{"compound": "K2YBiS4", "space_group": "P2/m", "method": "HSE06", "calculated largest energy gap near the Fermi level [eV]": 2.852, "calculated E_LUMO − E_HOMO [eV]": 2.852}
{"compound": "NaYP2O7", "space_group": "P21", "system": "Zn incorporated on the Na sublattice, 1 out of 4", "method": "r2SCAN", "calculated largest energy gap near the Fermi level [eV]": 3.041, "calculated E_LUMO − E_HOMO [eV]": 1.150}